DFT results

Task: estimate the GGA-PBEsol result for tetragonal Mo2IrSi3 (No. 123) (+3% biaxial strain in the (110) plane).
Answer: minimum optical phonon frequency ω_min at the Γ point (imaginary modes negative) 43.18 1/cm

Task: estimate the HSEsol result for Ti3O (Cmmm) (remark: without LO-TO splitting).
Answer: highest Γ-point phonon frequency 639 1/cm

Q: What does r²SCAN give for cubic rubidium magnesium chloride?
A: The static relative permittivity is 8.5.

Task: estimate the r²SCAN result for trigonal Mo2Si (No. 164).
Answer: heat of formation -0.02 eV/atom

Q: What does PET-OMAD-S (machine-learned potential) give for rhombohedral CdInPS (No. 160) (-1.2% uniaxial strain along [0001])?
A: The strain energy is 0.977 meV atom⁻¹ and the tension-positive uniaxial stress is -1.037 GPa.

Q: What does HSE give for cubic Ba2LuPO6 (No. 225) (-0.8% biaxial strain in the (001) plane) (remark: without LO-TO splitting)?
A: The highest Γ-point phonon frequency is 792 1/cm.

Task: estimate the MACE-MPA-0 (machine-learned potential) result for trigonal NaInRuH6 (No. 149).
Answer: heat of formation -0.14 eV/atom

Q: What does r²SCAN give for Te (Pm-3m) (at 4.5 GPa)?
A: The density of states N(E) averaged over approximately E_F ± 0.2 eV is 0.507 states/eV per atom, the avg. Fermi velocity v_F is 16.78 10⁵ m/s, the intraband plasma frequency ω_p (isotropic average) is 11.24 eV and the ρ × λ (directional average) is 6.575 10⁻¹⁶ Ω m².